Calculated properties

MPB, on r²SCAN with the gap of HSE06 gives Sr₃Sn₂O₇ (Cmcm) a shortest wavelength at which a waveguide's dispersion is anomalous of 641 nm.
DFT (r2SCAN) predicts that Tb₃ReB₇ (Cmcm) has a resistivity at 300 K of 144.5 μΩ cm.
r²SCAN+rVV10 gives LiAgHgI₄ (I-4) a net moment of 0.00 μB per atom.
hybrid DFT (HSE06) gives Hg₂CdSe₃ (Imm2) (temperature: 300) a lattice thermal conductivity in its best direction at 300 K by the Boltzmann equation in HSE06 of 1.15 W/(m K), a mean lattice thermal conductivity with one isotope of each element at 300 K by the Boltzmann equation in HSE06 of 1.10 W/(m K), a share of the heat-carrying phonons' scattering that is by four-phonon collisions at 300 K by the Boltzmann equation in HSE06 of 37.0 %, a free path beyond which half of the heat is carried at 300 K by the Boltzmann equation in HSE06 of 35.9 nm, a lattice thermal conductivity along a at 300 K by the Boltzmann equation in HSE06 of 1.15 W/(m K) and a lattice thermal conductivity along b at 300 K by the Boltzmann equation in HSE06 of 1.03 W/(m K).
r²SCAN+rVV10 predicts that Zn₃Al₂Se₆ (R3) has a calculated band gap of 2.39 eV.
r²SCAN+rVV10 gives CuMg₂AlTe₄ (I-42m) an energy of formation of -0.69 eV per atom.
r²SCAN+rVV10 predicts that Mg4Te3S (R3m) has a bulk modulus of 42 GPa.
r²SCAN+rVV10 gives the (211) face of Sc₃BiO (Pm-3m) a surface energy of 0.87 J/m².
DFT (r2SCAN) predicts that σ-Ta2Al (P42/mnm) has a shear modulus of 107 GPa and a Young's modulus of 270 GPa.
DFT (r2SCAN) predicts that the (321) face of Ti₅AlSb₂ (I4/mcm) has a surface energy of 1.69 J/m².
DFT (r2SCAN) predicts that MoTcB (Cmcm) has a net moment of 0.00 μB per atom.
an independent-particle absorption spectrum (r²SCAN+rVV10, shifted to HSE06's gap) predicts that chalcopyrite CuBS₂ has a calculated height of the onset of absorption above the band gap of 0.60 eV, a birefringence at 589 nm of 0.039 and a refractive index at 589 nm of 2.83.